Calculated properties

compound & symmetry & system & method & remark & work function [eV] \\
\hline
ZnMgSrGe2(100) slab & I-4m2, #119 & 4.4 Å film & r2SCAN+SOC & - & 2.94 \\
CrSc2C2(001) slab & C2/m, #12 & 16.5 Å film & r²SCAN & - & 3.24 \\
BaPdP & P-6m2 & (11-20) surface, 10.4 Å film & optPBE-vdW & - & 3.33 \\
TiZrAs2(11-20) slab & P-3m1, #164 & 3.7 Å film & HSE06 & - & 4.75 \\
NiLaBN(100) slab & P4/nmm, #129 & 5.6 Å film & WC & - & 2.58 \\
NiCo5Fe6(10-10) slab & P-3m1, #164 & 6.9 Å film & HSE06 & - & 4.11 \\
ZrAuIn & P63/mmc & (11-20) surface, 7.2 Å film & BLYP & - & 3.55 \\
ScAuIn & P-6m2 & (11-20) surface, 9.3 Å film & HISS & - & 4.58 \\
Pt4Mo5(110) slab & I4/mmm, #139 & 11.8 Å film & HISS & - & 4.56 \\
WUC2(001) slab & Pnma, #62 & 11.0 Å film & HSE06 & - & 5.01 \\
WTa4Se10 & - & Sb dopant on a Ta site (site 4 of 4) in a sheet, 1 in 8 & r²SCAN & - & 5.46 \\
AlCo2Mo(110) slab & Fm-3m, #225 & 6.2 Å film & HSE06 & doubtful & 4.58 \\
CuTi2H2(100) slab & I4/mmm, #139 & 6.2 Å film & HSE06 & - & 3.97 \\
PtSc6Te2(10-10) slab & P-62m, #189 & 13.4 Å film & LDA & - & 2.81 \\
CoTiGe & - & thin (10-10)-oriented layer, about 10 Å thick (on the ordered crystal's own axes), with Ni for the outermost Co & r²SCAN & - & 4.95 \\
Ga3RhSc3Si2(10-10) slab & P-62m, #189 & 22.6 Å film & PBEsol & - & 3.57 \\